Within WC, Ru3Al2Ge (P2/m, No. 10) is found to have an electronic density of states near the Fermi level (within about 0.4 eV) of 0.581 states/eV per atom.